DFT results

orthorhombic WTe2, 2D sheet, 3-layer-thick film
functional: PBE+D3(BJ)
nearest-neighbor distance averaged over all atoms: 2.747 angstrom
thickness t measured between outermost atomic centres: 17.88 angstrom
mean layer spacing: 6.851 angstrom

orthorhombic Cd2SbTaAs4 in Pmm2, point defect Se_As (next to 2 Cd and 2 Sb), on 1 of 16 sublattice sites
functional: PBEsol
substitution energy: -0.67 eV

monoclinic TaNbN2 in Pc
functional: SevenNet-0 (machine-learned potential)
formation energy from the elements: -0.98 eV/atom

zincblende BP(110) slab in F-43m, d_slab = 11.2 Å
functional: AM05
remark: doubtful: it includes the strain energy of another functional's geometry
E_surf: 2.20 J/m^2

matlockite-type SrFBr in P4/nmm, Te substituting for Br, 1 in 8
functional: r²SCAN
total spin moment m_s of the cell: 0.998 μ_B
max. atomic spin moment m_s: 0.424 μ_B

rhombohedral GeBiSbTe4 in R3m, 2D sheet, 1-layer slab
functional: r²SCAN
remark: doubtful
E_vac − E_CBM: 4.75 eV

perovskite BaZrS3(001) slab in Pnma, d_slab = 7.0 Å
functional: MACE-MPA-0 (machine-learned potential)
E_surf: 0.42 J/m^2

hexagonal LaY(11-20) slab in P-6m2, d_slab = 5.4 Å
functional: PBEsol
electron work function: 2.90 eV